MnFe (space group Pm-3m) by HSE12 (remark: doubtful; without LO-TO splitting) -> highest optical phonon frequency at Γ 238 cm⁻¹
TiN (space group P-6m2) by AM05+SOC -> average DOS within approximately ±0.2 eV of the Fermi level 0.756 states/eV per atom, maximum spin magnetic moment on a single atom 0.331 μB, magnitude of the largest atomic orbital magnetic moment 0.007 μB
TaAu4 (space group I4/m) by r²SCAN -> cell volume per atom 17.3 Å³ per atom
ordered K0.5Na0.5PbBr3 (space group R3), +2.4% uniaxial strain along [1-100], other dimensions held by r²SCAN -> E_strain 1.692 meV per atom, σ_uniaxial (tensile > 0) 0.619 GPa